DFT results

A neutral Te interstitial in Sc5Te2 (Cmcm) (28-atom cell, Sc-rich) was studied in DFT-PBEsol, where its ΔE_f equals 5.3 eV.
Within DFT-HSE06, a neutral vacant lanthanum site in LaTiO3 (lanthanum titanium oxide) (#2) (30-atom supercell, referenced to the pure elements) (remark: doubtful: it includes the strain energy of another functional's geometry) is found to have a ΔE_f of 4.3 eV.
A neutral vacant iridium site (next to 2 Ga and 10 Ir) in intermetallic Ir2Ga (#10) (Ga-rich case, periodic cell with 24 atoms) was studied in r2SCAN+SOC (remark: doubtful: it includes the strain energy of another functional's geometry), where its ΔE_f equals 1.3 eV.
Neutral gold on the lanthanum site in intermetallic Ba3LaAu4 (#123) (32-atom supercell, referenced to the pure elements) was studied in DFT-PBEsol (remark: doubtful), where its ΔE_f equals 1.6 eV.
Within r2SCAN+SOC, neutral iridium on the lanthanum site in intermetallic LaIrAl6 (#123) (32-atom supercell, referenced to the pure elements) is found to have a ΔE_f of 4.7 eV.
Within PET-OMat-S (machine-learned potential), a neutral vacant phosphorus site (site 2 of 2) in Ga7P6As (#146) (28-atom supercell, referenced to the pure elements) is found to have a ΔE_f of 3.1 eV.
Within DFT-r2SCAN, a neutral Y vacancy (11-fold site) in Y6ZnTe2 (P-62m) (27-atom cell, from the pure elements) is found to have a ΔE_f of 1.5 eV.
Within DFT-r2SCAN, a neutral vacant cobalt site (next to 3 Al and 9 Co) in intermetallic Co5Al (#189) (Al-rich case, periodic cell with 36 atoms) is found to have a ΔE_f of 1.4 eV.
Within PET-OMat-S (machine-learned potential), a neutral Rh vacancy (site 2 of 4) in Sr3CaRh8 (Cm) (36-atom cell, from the pure elements) is found to have a ΔE_f of 0.9 eV.
A neutral Ti-on-Cu antisite (9-fold site) in Ti3Cu4Si2 (P-62m) (27-atom cell, from the pure elements) was studied in SevenNet-0 (machine-learned potential), where its ΔE_f equals 1.0 eV.
A neutral W-on-Se antisite (site 6 of 6) in a sheet of PdZrWSe6 (27-atom cell, from the pure elements) was studied in r2SCAN+SOC (remark: doubtful: it includes the strain energy of another functional's geometry), where its ΔE_f equals 4.0 eV.
Within rMS-RPBEl, neutral oxygen at an interstitial site in YSc2GaN (yttrium scandium gallium nitride) (#123) (30-atom supercell, referenced to the pure elements) (remark: doubtful: it includes the strain energy of another functional's geometry) is found to have a ΔE_f of -3.7 eV.
A neutral vacant indium site in intermetallic V6MnIn (#200) (32-atom supercell, referenced to the pure elements) was studied in DFT-r2SCAN, where its ΔE_f equals 2.9 eV.
A neutral vacant palladium site (site 6 of 7) in intermetallic Pd11In5 (#10) (In-rich case, periodic cell with 32 atoms) was studied in SCAN+rVV10 (remark: doubtful: it includes the strain energy of another functional's geometry), where its ΔE_f equals 0.6 eV.
A neutral vacant aluminum site (next to 8 Al and 2 Rh) in intermetallic LaRhAl11 (#2) (26-atom supercell, referenced to the pure elements) was studied in LAK (remark: doubtful: it includes the strain energy of another functional's geometry), where its ΔE_f equals 0.5 eV.
Within OFR2, neutral fluorine at an interstitial site in InGa3Se4Te2 (#8) (30-atom supercell, referenced to the pure elements) (remark: doubtful: it includes the strain energy of another functional's geometry) is found to have a ΔE_f of -2.0 eV.
Neutral silicon on the carbon site in Ge5Si2C (#8) (32-atom supercell, referenced to the pure elements) was studied in DFT-r2SCAN, where its ΔE_f equals -2.0 eV.
A neutral vacant titanium site (13-fold site) in HfTi4N (hafnium titanium nitride) (#2) (36-atom supercell, referenced to the pure elements) was studied in DFT-HSE06 (remark: doubtful: it includes the strain energy of another functional's geometry), where its ΔE_f equals 3.4 eV.
Within r2SCAN-L, a neutral vacant silicon site (next to 5 Si, 2 Ti, 2 W and 1 Zr) in ZrTiW2Si8 (zirconium titanium tungsten silicide) (#21) (24-atom supercell, referenced to the pure elements) (remark: doubtful: it includes the strain energy of another functional's geometry) is found to have a ΔE_f of 1.2 eV.
Within PET-OMAD-S (machine-learned potential), a neutral vacant tungsten site (site 1 of 2) in TaW4N5 (tantalum tungsten nitride) (#187) (40-atom supercell, referenced to the pure elements) is found to have a ΔE_f of -1.7 eV.
Neutral cadmium on the tellurium site (site 2 of 3) in Mg2Cd3HgTe6 (magnesium cadmium mercury telluride) (#115) (24-atom supercell, referenced to the pure elements) was studied in DFT-r2SCAN, where its ΔE_f equals 3.9 eV.
Within DFT-HSE06, a neutral Ni interstitial in Ti6NiBi2 (P31m) (27-atom cell, from the pure elements) (remark: doubtful: it includes the strain energy of another functional's geometry) is found to have a ΔE_f of 0.0 eV.
A neutral vacant lanthanum site in intermetallic La2PdZn4Ga3 (#115) (30-atom supercell, referenced to the pure elements) was studied in r2SCAN+SOC (remark: doubtful: it includes the strain energy of another functional's geometry), where its ΔE_f equals 4.2 eV.
Neutral iodine on the bromine site in KIBr2 (#166) (28-atom supercell, referenced to the pure elements) was studied in r2SCAN+D3(BJ), where its ΔE_f equals 0.3 eV.
Within BEEF-vdW, neutral titanium on the scandium site (site 3 of 3) in Sc5Ti3N8 (scandium titanium nitride) (#166) (32-atom supercell, referenced to the pure elements) (remark: doubtful: it includes the strain energy of another functional's geometry) is found to have a ΔE_f of 0.6 eV.
A neutral tellurium interstitial in CdHg2ZnTe4 (cadmium mercury zinc telluride) (#1) (32-atom supercell, referenced to the pure elements) was studied in r2SCAN+D3(BJ), where its ΔE_f equals 1.5 eV.
Neutral sulfur on the tin site in CaAg2SnS4 (calcium silver tin sulfide) (#121) (32-atom supercell, referenced to the pure elements) was studied in DFT-PBEsol, where its ΔE_f equals 3.2 eV.
A neutral nitrogen interstitial in HfGe2Si3N8 (#166) (28-atom supercell, referenced to the pure elements) was studied in DFT-r2SCAN (remark: doubtful: two programs disagree under PBEsol), where its ΔE_f equals 3.2 eV.
Within rVV10, a neutral vacant niobium site in NbOBr3 (#113) (40-atom supercell, referenced to the pure elements) is found to have a ΔE_f of 8.7 eV.
Within MS0, neutral arsenic on the aluminum site (site 8 of 8) in Al8PAs5Sb2 (#8) (48-atom supercell, referenced to the pure elements) (remark: doubtful: it includes the strain energy of another functional's geometry) is found to have a ΔE_f of 1.8 eV.
A neutral Al-on-Ga antisite in SrGa2Al6 (P4/mmm) (36-atom cell, from the pure elements) was studied in DFT-HSE06 (remark: doubtful: it includes the strain energy of another functional's geometry), where its ΔE_f equals 0.4 eV.
Within DFT-HSE06, a neutral Sc vacancy (site 1 of 3) in YSc6N7 (Immm) (28-atom cell, from the pure elements) (remark: doubtful: it includes the strain energy of another functional's geometry) is found to have a ΔE_f of 11.7 eV.